Simulation summary

CoZnIn2 [P42/mnm], temperature: 300; Boltzmann equation in PET-MAD, on a structure that the potential relaxed and DFT didn't; average phonon linewidth-to-frequency ratio at 300 K from the Boltzmann transport equation with a machine-learned interatomic potential: 2.31 %; coherence (tunnelling) conductivity normalised to total κ_L at 300 K (BTE, MLIP force constants): 8.40 %; four-phonon scattering fraction for heat-carrying phonons at 300 K (BTE, MLIP): 9.2 %; Λ_50 at 300 K (phonon BTE, MLIP): 35.3 nm
Zn2AuGaTe4 [I-42m], temperature: 300; Boltzmann equation in PET-MAD, on a structure that the potential relaxed and DFT didn't; average phonon linewidth-to-frequency ratio at 300 K from the Boltzmann transport equation with a machine-learned interatomic potential: 10.26 %
Cs5KTi2O7 [Pc], temperature: 300; Boltzmann equation in PET-MAD, on a structure that the potential relaxed and DFT didn't; average phonon linewidth-to-frequency ratio at 300 K from the Boltzmann transport equation with a machine-learned interatomic potential: 14.63 %
Cs2CrO4 [Pnma], temperature: 300; Boltzmann equation in PET-MAD, on a structure that the potential relaxed and DFT didn't; average phonon linewidth-to-frequency ratio at 300 K from the Boltzmann transport equation with a machine-learned interatomic potential: 13.10 %
Pt2VO6 [P42/mnm], temperature: 300; Boltzmann equation in PET-OMat, on a structure that the potential relaxed and DFT didn't; average phonon linewidth-to-frequency ratio at 300 K from the Boltzmann transport equation with a machine-learned interatomic potential: 0.63 %; coherence (tunnelling) conductivity normalised to total κ_L at 300 K (BTE, MLIP force constants): 0.74 %; four-phonon scattering fraction for heat-carrying phonons at 300 K (BTE, MLIP): 10.4 %; Λ_50 at 300 K (phonon BTE, MLIP): 96.3 nm
Mg3P2 [Ia-3], temperature: 300; Boltzmann equation in PET-MAD, on a structure that the potential relaxed and DFT didn't; average phonon linewidth-to-frequency ratio at 300 K from the Boltzmann transport equation with a machine-learned interatomic potential: 1.05 %; coherence (tunnelling) conductivity normalised to total κ_L at 300 K (BTE, MLIP force constants): 10.33 %; four-phonon scattering fraction for heat-carrying phonons at 300 K (BTE, MLIP): 3.3 %; Λ_50 at 300 K (phonon BTE, MLIP): 61.9 nm
KSrBr3 [R3c], temperature: 300; Boltzmann equation in PET-MAD, on a structure that the potential relaxed and DFT didn't; average phonon linewidth-to-frequency ratio at 300 K from the Boltzmann transport equation with a machine-learned interatomic potential: 8.20 %
Li2AuP [F-43m], temperature: 300; Boltzmann equation in PET-MAD, on a structure that the potential relaxed and DFT didn't; average phonon linewidth-to-frequency ratio at 300 K from the Boltzmann transport equation with a machine-learned interatomic potential: 24.16 %
Ag3Cu6Cd3SnSb3S13 [R3], temperature: 300; Boltzmann equation in PET-MAD, on a structure that the potential relaxed and DFT didn't; average phonon linewidth-to-frequency ratio at 300 K from the Boltzmann transport equation with a machine-learned interatomic potential: 12.26 %
Ag2BaSiTe4 [I222], temperature: 300; Boltzmann equation in PET-MAD, on a structure that the potential relaxed and DFT didn't; average phonon linewidth-to-frequency ratio at 300 K from the Boltzmann transport equation with a machine-learned interatomic potential: 18.22 %
Tl2GeTe3 [P21/c], temperature: 300; Boltzmann equation in PET-MAD, on a structure that the potential relaxed and DFT didn't; average phonon linewidth-to-frequency ratio at 300 K from the Boltzmann transport equation with a machine-learned interatomic potential: 9.15 %
Hf2ZrO3 [P-62m], temperature: 300; Boltzmann equation in PET-MAD, on a structure that the potential relaxed and DFT didn't; average phonon linewidth-to-frequency ratio at 300 K from the Boltzmann transport equation with a machine-learned interatomic potential: 0.34 %; coherence (tunnelling) conductivity normalised to total κ_L at 300 K (BTE, MLIP force constants): 0.31 %; four-phonon scattering fraction for heat-carrying phonons at 300 K (BTE, MLIP): 7.1 %; Λ_50 at 300 K (phonon BTE, MLIP): 113.5 nm